Computed values

[r2SCAN] Sc2MgC (P63/mmc) (remark: the magnetic order is undecided): net magnetic moment = 0.07 μB/atom
[r2SCAN] Ag6CrCl8 (I4/mmm) (remark: the magnetic order is undecided): net magnetic moment = 0.27 μB/atom
[r2SCAN] La3YTi2O10 (Pm): net magnetic moment = 0.00 μB/atom
[r2SCAN] ReCoAlSi (F-43m): net magnetic moment = 0.00 μB/atom
[r2SCAN] Ba24Zr3TcO31F (P4mm): net magnetic moment = 0.03 μB/atom
[r2SCAN] CaGa (Cmcm): net magnetic moment = 0.00 μB/atom
[r2SCAN+rVV10] CsAl6O2N5 (I-42m): net magnetic moment = 0.00 μB/atom
[r2SCAN] Hf3Nb4C5 (P-1): net magnetic moment = 0.00 μB/atom
[r2SCAN+rVV10] V3Si5As (C2): net magnetic moment = 0.00 μB/atom
[r2SCAN+rVV10] (H3O)3(N2O5)(NO3)3 (P1): net magnetic moment = 0.00 μB/atom
[r2SCAN] Hf4Al3Ge5 (Pmm2): net magnetic moment = 0.00 μB/atom
[r2SCAN] Mo4AgB4Sb (I-42m): net magnetic moment = 0.00 μB/atom
[r2SCAN+rVV10] Cs2Ba25Ti2O28 (I4mm) (remark: the magnetic order is undecided): net magnetic moment = 0.02 μB/atom
[HSEsol] Tl2Sn2O7 (Fd-3m): net magnetic moment = 0.00 μB/atom
[r2SCAN] CdZnHf4N3 (P63mc): net magnetic moment = 0.00 μB/atom
[HSE06] Ca2Ge3O8 (C2/m): net magnetic moment = 0.00 μB/atom
[r2SCAN] Mn2CoSi (P4/nmm): net magnetic moment = 0.75 μB/atom
[r2SCAN+rVV10] BaPaW2N6 (P4/mmm): net magnetic moment = 0.00 μB/atom
[r2SCAN] NiHg2 (I4/mmm): net magnetic moment = 0.00 μB/atom
[r2SCAN] CsSc3Rh2Sn (I4/mmm): net magnetic moment = 0.00 μB/atom
[r2SCAN] Sc3Ag2Zn2 (I4/mmm): net magnetic moment = 0.00 μB/atom
[HSE06] TlCa5Ge9O24 (Cm): net magnetic moment = 0.00 μB/atom
[r2SCAN+U] Mg4CdV3F16 (Imm2) (remark: the magnetic order is undecided): net magnetic moment = 0.12 μB/atom
[r2SCAN] K2Sr2Mg5TiSb8O30 (P3): net magnetic moment = 0.00 μB/atom
[r2SCAN+rVV10] chalcopyrite CuGaSe2: net magnetic moment = 0.00 μB/atom
[r2SCAN+rVV10] TaNb2Sb (P4/nmm): net magnetic moment = 0.00 μB/atom
[r2SCAN] AlSbO4 (P-421m): net magnetic moment = 0.00 μB/atom
[r2SCAN] Cr3C6Te4 (P-3m1) (remark: the magnetic order is undecided): net magnetic moment = 0.77 μB/atom
[r2SCAN+rVV10] Cs2Au (P63/mmc) (remark: the magnetic order is undecided): net magnetic moment = 0.15 μB/atom
[HSE06] PbLa6O4(PO4)4 (P-1): net magnetic moment = 0.00 μB/atom
[PBEsol] RhTe (P-3m1): net magnetic moment = 0.00 μB/atom
[HSE06] Mg8Zn3O11 (R-3m): net magnetic moment = 0.00 μB/atom